Crystal & System & Theory & Remark & Isotropic ⁸⁹Y hyperfine coupling a [MHz] & Axial ⁸⁹Y hyperfine coupling b (A∥ = a + 2b) [MHz] \\
\hline
cubic Y2O3 & nearest-neighbor Ge(Y)–V(O) pair, charge 0, spin 1/2, on the Y site with 6 O at a mean 2.28 Å, about C1 symmetry, nucleus: Y with 5 O at 2.17 to 2.31 Å, 3.71 Å from the atom with the most spin & HSE06 & this charge is never the stable one; the isotropic part lacks core polarization & -22.3 & -2.71 \\